compound; symmetry; functional; resistivity at 300 K of a square wire 8 nm wide in r2SCAN, with any correction for spin-orbit coupling [μΩ cm]; Drude lifetime of the electrons at 300 K in r2SCAN, with any correction for spin-orbit coupling [fs]; phonon-limited resistivity at 77 K by Ziman's formula in r2SCAN, with any correction for spin-orbit coupling [μΩ cm]; plasma energy in r2SCAN, with any correction for spin-orbit coupling [eV]; rise of the phonon-limited resistivity with temperature at 300 K in r2SCAN, with any correction for spin-orbit coupling [% per K]; ratio of the highest to the lowest resistivity by direction
alpha-zirconium; P6_3/mmc; r2SCAN; 53.7; 7.0; 7.96; 4.06; 0.350; 1.17